Simulation summary

[r²SCAN] MgZrNi₂ (#123): optical dielectric constant (real part, 633 nm) = 0.15, imaginary permittivity ε″ at 633 nm = 12
[r²SCAN] Sc₂Ru₅AlSi₂ (#127): bulk modulus B = 197 GPa
[r²SCAN] La₂PtAl (#38): V_zz(Al) = -1.09 ×10²¹ V/m², EFG asymmetry parameter η at the Al site = 0.43, unsigned quadrupole coupling constant (QCC) of Al = 3.87 MHz, max. NQR freq. (Al) = 1.12 MHz
[r²SCAN] Fe₃Al (#10): Im ε_inter at ħω = 0.5 eV = 41, Im ε_inter at ħω = 0.75 eV = 36, Im ε_inter at ħω = 1 eV = 30, Im ε_inter at ħω = 1.25 eV = 27, Im ε_inter at ħω = 1.5 eV = 23, Im ε_inter at ħω = 2 eV = 18
[r²SCAN] Cu₂InTeS₂ (#9): C44 = 12.6 GPa, C55 = 19.6 GPa, C66 = 24.0 GPa, C15 = 9.1 GPa, C25 = -8.2 GPa, C35 = 2.2 GPa
[r²SCAN] Rh2PtZn (I-4m2): spectral reflectance R(λ) at 450 nm = 69 %, spectral reflectance R(λ) at 550 nm = 64 %, spectral reflectance R(λ) at 633 nm = 66 %, spectral reflectance R(λ) at 650 nm = 66 %
[r2SCAN shifted to the HSE06 gap] Sr₂CeZrO₆ (#14): n(0) = 1.99, electronic part of the relative permittivity (ε_el) = 3.96, index of refraction at 589 nm = 2.04, static electronic birefringence = 0.014, birefringence value (Δn) at λ = 589 nm = 0.015, Abbe value = 30
[r2SCAN+rVV10] monoclinic GeAs: avg. Bader vol. (Ge) = 19.6 Å^3, avg. Bader vol. (As) = 27.5 Å^3